Computed values

Task: estimate the r2SCAN meta-GGA result for P on the O site (P_O) (6-fold site) in Ca6SnO8 in Fm-3m (1 out of 16).
Answer: lattice parameter a 9.733 Å, mean dopant-site bond length (CN = 6) 2.596 Å and change in average atomic volume 5.907 %

Q: What does r2SCAN meta-GGA give for CdHg3ZnSe5 in Imm2?
A: The lattice parameter a is 4.276 Å, the unit-cell edge length b is 4.276 Å and the cell parameter along the c axis is 30.55 Å.

Q: What does r2SCAN meta-GGA give for Ni on the Al site (Ni_Al) (next to 3 P and 1 Sb) in Ga3AlP3Sb in P3m1 (1 out of 6)?
A: The lattice parameter a is 3.940 Å, the cell parameter along the c axis is 26.25 Å, the mean dopant-site bond length (CN = 4) is 2.346 Å and the change in average atomic volume is -1.186 %.

Task: estimate the r2SCAN meta-GGA result for As substituting for P in Y4PSe2S in P2/m (1 in 4).
Answer: lattice parameter a 6.929 Å, unit-cell edge length b 4.007 Å, cell parameter along the c axis 7.058 Å, mean dopant-site bond length (CN = 6) 2.809 Å and change in average atomic volume 0.513 %

As measured, AlN (F-43m) has a = 4.38 Å (zincblende, metastable polytype).
Task: estimate the DFT (PBEsol) result for AlN in F-43m.
Answer: lattice parameter a 4.378 Å

Q: What does r2SCAN meta-GGA give for GeSiC2 in Ama2?
A: The lattice parameter a is 2.661 Å, the unit-cell edge length b is 10.12 Å, the cell parameter along the c axis is 8.426 Å, the density is 3.652 g cm⁻³, the average nearest-neighbour interatomic distance is 1.728 Å and the shortest interatomic distance is 1.445 Å.

Q: What does r2SCAN meta-GGA give for In substituting for Cd (site 2 of 4) in Cd4GeSe6 in Cc (1 in 16)?
A: The lattice parameter a is 13.06 Å, the unit-cell edge length b is 7.481 Å, the cell parameter along the c axis is 13.04 Å, the mean dopant-site bond length (CN = 4) is 2.771 Å and the change in average atomic volume is 0.371 %.

Q: What does r2SCAN meta-GGA give for Cu on the Mn site (Cu_Mn) in TiMoMn4 in F-43m (1 out of 16)?
A: The lattice parameter a is 6.656 Å, the mean dopant-site bond length (CN = 6) is 2.405 Å and the change in average atomic volume is 0.362 %.